Task: estimate the optB88-vdW//rev-vdW-DF2 result for the reaction MoOI4* → MoOI3* + I* on Si-terminated tetragonal MoSi2(112) (remark: the same calculation in rev-vdW-DF2 missed its lab check).
Answer: energy of the transition state relative to the gas-phase reactant -4.00 eV

Q: What does ωB97M-V//ωB97X-D3(BJ) give for the gas-phase ion-pair formation e⁻ + InMe2(NEt2) → InMe2⁻ + NEt2⁺ (rearranged) + e⁻ (remark: not checked against measurements)?
A: The thermochemical threshold energy at 0 K is 6.52 eV.

Q: What does transition-state theory on optB88-vdW//r²SCAN+rVV10 give for the reaction MoOCl4 → MoOCl3* + Cl* on clean (110) surface of tungsten (1.13 nm² slab cell, gas phase at 10 Pa) (remark: r2SCAN+rVV10 missed its lab check on sticking probabilities; an upper limit; no saddle was found)?
A: The log10 of the reaction probability per collision (250 °C) is 0.0.

Task: estimate the PBEsol ΔSCF on HSE06 geometries result for a Si atom (bonded to 3 O at 1.70 to 1.74 Å; 1.7 Å from the defect's centre; 1.7 Å into the amorphous SiO2 from the interface) at an O vacancy (charge -1; spin moment 1 μB; 2.7 Å into the amorphous SiO2 from the interface) in a stack of SiO2 on the Si3N4 substrate (remark: atoms' shifts narrowly missed their lab check; one small model of the interface; the mean of any spin-split line; the frozen core made Si's shifts 12% too large in test molecules; includes this model's interface dipole).
Answer: core-level Si 2p binding-energy shift (relative to the mean line inside the amorphous Si3N4 without the defect) -1.28 eV

Task: estimate the HSE06 (partly with r²SCAN force constants) + T-matrix and Boltzmann transport result for Ta on the Zn site (Ta(Zn)) in indium gallium zinc oxide in R3m (ordered host, defect charge +3, defect density 1E20/cm³, carrier scattering of phonons omitted, direction-averaged) (remark: the same calculation in r2SCAN missed its lab check on dopants that give free carriers; the defect's scattering is probably a little low; the real, disordered material conducts heat much less well).
Answer: lattice thermal conductivity at 200 K 25.1 W/(m K), lattice thermal conductivity at 400 K 12.7 W/(m K) and lattice thermal conductivity at 600 K 8.71 W/(m K)

Task: estimate the ωB97M-V//PBE0-D3(BJ) result for the gas-phase reaction AlCpI2 → AlI2 + Cp (remark: not checked against measurements).
Answer: reaction enthalpy at 298 K 330.5 kJ/mol

Q: What does PBEsol on r²SCAN+rVV10 geometries give for t-PbTiO3(001) (space group P4mm) between TiN(001) electrodes in short circuit (16 cation planes thick, ending in TiO2 below and PbO above, rock-salt TiN strained to fit the film, abrupt single-domain model) (remark: not checked against measurements; the electrode is strained by up to 8.1%)?
A: The energy difference between the polarities (polarized up minus down) is 1.74 J/m².

Q: What does LDA give for HfO2 (polar orthorhombic Pca2₁) doped with Mg on 3.12% of the cation sublattice and charge-balanced by vacancies on 1.56% of O sites (ε_biax = +3%, (001) film, one Hf31MgO63 SQS, monodomain, axes: 1 long, 3 along P (P = 0 in fluorite)) (remark: not checked against measurements)?
A: The piezoelectric constant e33 is -2.23 C/m², the piezoelectric constant e31 is -3.01 C/m², the piezoelectric constant e32 is -1.90 C/m², the piezoelectric constant e15 is -0.62 C/m² and the piezoelectric constant e24 is 0.40 C/m².

Q: What does PBEsol ΔSCF on r²SCAN+rVV10 geometries give for an Al atom (in C2H5Al; bonded to C, and to 3 N of the surface) of the adsorbed product of the step N-H* + N-AlEt2* → (N)2AlEt* + C2H6 (earlier: AlEt3 monomer binds at N-H and loses Et as C2H6) on AlN(10-10) surface with every topmost Al capped by one NH2 and every topmost N by one H (1.08 nm⁻² coverage) (remark: its lab check passed, but had no case like this; the product may have lower forms)?
A: The core-level Al 2p3/2 binding-energy shift (relative to the substrate's own line) is 0.08 eV.

Q: What does DD-r²SCAN give for S on Si's site next to interstitial Ni in diamond cubic Si in Fd-3m (net spin 0 μB at charge 0 and 1 μB at charge -1, in a metastable form at charge 0) (remark: it has rearranged away from the named sites)?
A: The mass-weighted displacement ΔQ between the charge states (0/-1) is 1.35 amu^½ Å and the largest displacement of an atom between the charge states (0/-1) is 0.09 Å.

Task: estimate the PBE0-D3(BJ) on r²SCAN+rVV10 geometries result for one H2 molecule in amorphous hydrogenated silicon with 10 at.% hydrogen content (simulated as H12Si108) (lowest-energy solute site in one amorphous cell, centred 2.7 Å from the nearest atom of the solute-free host, minimum solute–host separation r(H–H) = 2.37 Å) (remark: not checked against measurements; a learned potential made the glass).
Answer: solution energy (from the free gas, negative if bound) -0.16 eV

Q: What does r²SCAN+rVV10 on rescaled r²SCAN geometries give for interstitial F in TiSi2 in Fddd (under 1 bar each of HF and H2, if no compound forms) (remark: not checked against measurements)?
A: The log10 of the solubility in F atoms per host atom (100 °C) is -38.7, the log10 of the solubility in F atoms per host atom (400 °C) is -23.4 and the log10 of the solubility in F atoms per host atom (800 °C) is -16.2.

Q: What does ωB97M-V//PBE0-D3(BJ) give for the gas-phase reaction Ru(CO)4(NMe3) → Ru(CO)3(NMe3) + CO (remark: this method missed its lab check)?
A: The bond dissociation enthalpy at 298 K is 111.8 kJ/mol, the Gibbs energy of reaction at 298 K and 1 bar is 62 kJ/mol, the Gibbs energy of reaction at 500 K and 1 bar is 27 kJ/mol and the Gibbs energy of reaction at 700 K and 1 bar is -8 kJ/mol.

Task: estimate the ωB97M-V//r²SCAN+rVV10 result for the reaction CCTBA → Co2(CO)5(C6H10)* + CO (CCTBA = dicobalt hexacarbonyl tert-butylacetylene) on amorphous SiO2 surface with an OH density of 4.1 nm⁻² (slab cell with a surface area of 1.45 nm²) (remark: r2SCAN+rVV10 missed its lab check on barriers; a lower path may exist; its electronic state is in doubt; one patch of a glass that a learned potential made; the saddle may be that of another motion; the slab has a lower form).
Answer: activation barrier (from the adsorbed state) 1.53 eV and transition-state energy (relative to the separated reactants) 0.37 eV

Task: estimate the r²SCAN+rVV10 with HSE06 band edges result for In on B's site in h-BN in P63/mmc (remark: a charge may not be stable; the host's gap may be too narrow).
Answer: transition level above valence band (0/-1) 3.96 eV, transition level below conduction band (0/-1) 1.55 eV, transition level above valence band (-1/-2) 3.99 eV and transition level below conduction band (-1/-2) 1.53 eV

Task: estimate the HISS + transition-state theory with a kT/h prefactor result for a Si dangling bond (backed by two N and one O) near the interface of Si2N2O on Si(001) (3.5 Å into the amorphous Si2N2O from interface 1, total charge +1, reaction: among the atoms of Si-H + H on an anion, a step that breaks O-H and forms H-H) (remark: one path at one site in one model; a more direct path may be much lower; the H2 is bound to the site; not checked against measurements).
Answer: log10 of the zero-point-corrected forward rate per second (at 125 °C) 4.6 and log10 of the zero-point-corrected forward rate per second (at 400 °C) 8.2

Task: estimate the RPBE//r²SCAN+rVV10 result for the reaction Ru(dmpd)2 → C14H21Ru* + H* (by C-H scission, on the surface's metal atoms; Ru(dmpd)2 = bis(2,4-dimethylpentadienyl)ruthenium) on bare cubic TaN(100), distorted (slab cell with a surface area of 1.54 nm²) (remark: r2SCAN+rVV10 missed its lab check on barriers; includes a rearrangement of the surface; its electronic state is in doubt; other bonds change too; the adsorbed molecule has a nearly broken bond; the ideal slab's distortion is peculiar to this cell).
Answer: activation barrier (from the adsorbed state) 0.33 eV

Q: What does r²SCAN+rVV10 give for a free-standing rutile (P42/mnm) SnO2(101) slab with 6 cation layers (2 F in place of one O, substitution density 1 per 27 Å² on each surface) (remark: not checked against measurements)?
A: The mean bond length in cation layer 1 (counted from the surface, mean of both faces) is 2.021 Å, the mean bond length in cation layer 2 (counted from the surface, mean of both faces) is 2.062 Å and the mean bond length in cation layer 3 (counted from the surface, mean of both faces) is 2.061 Å.

Task: estimate the RPBE result for H at the coherent interface of Ir(111) with Ru(0001) (one solute atom per 0.77 nm², matched at 1:1 surface cells, rotated by 0°, Ru strained by 0.5% and 0.5%) (remark: the same calculation in r2SCAN missed its lab check; an idealized interface, with no sites tried inside the Ru; the conductor would break within itself first).
Answer: Rice-Wang change in the work of separation per solute atom (negative if embrittling) (solute on the Ir fracture surface) -1.15 eV

Q: What does CCSD(T)//PBE0-D3(BJ) give for the gas-phase reaction WF2(OH)4 → WF(OH)4 + F?
A: The bond dissociation enthalpy at 298 K is 445.2 kJ/mol.

Q: What does r²SCAN+rVV10 give for polar orthorhombic (Pca21) ZrO2 ((111) film at +3% biaxial strain) (remark: not checked against measurements)?
A: The mean static permittivity (at fixed strain) is 30.5, the static permittivity normal to the film (at fixed strain) is 29.7, the mean optical permittivity is 5.03, the static permittivity along the long axis a (at fixed strain) is 22.3, the static permittivity along b (at fixed strain) is 32.7 and the static permittivity along the polar axis c (at fixed strain) is 36.6.

Task: estimate the CCSD(T)//ωB97X-D3(BJ) result for gaseous GaMeBr (name: bromo(methyl)gallium) (remark: not checked against measurements).
Answer: vertical ionization energy 7.93 eV, adiabatic ionization energy 6.88 eV, vertical electron affinity 1.52 eV, adiabatic electron affinity 2.03 eV and anion vertical detachment energy 2.45 eV

Task: estimate the HISS result for an O vacancy with added N near the interface of orthorhombic Hf0.5Zr0.5O2(100) on amorphous SiO2 (0.7 Å into the orthorhombic Hf0.5Zr0.5O2 from interface 1) (remark: one site in one model; not checked against measurements).
Answer: binding energy (positive if bound) relative to a free N atom (charge 0 before and after) 5.97 eV and binding energy (positive if bound) relative to a free N atom (Fermi level at the CBM of orthorhombic Hf0.5Zr0.5O2) 8.80 eV

Q: What does ωB97M-V/SMD//B3LYP-D4 with 12 explicit outer waters give for [WO2(OH)2(H2O)2](aq) + C4H6O6 ⇌ [WO(C4H4O6)(OH)2(H2O)](aq) + 2 H2O (ligand, in any protonation state: L-tartrate) (remark: not checked against measurements, and ωB97M-V/SMD's mean absolute error on binding constants is 1.8 log units)?
A: The log10 of the equilibrium constant at 25 °C is 2.8 and the standard Gibbs energy of reaction at 25 °C is -16.1 kJ/mol.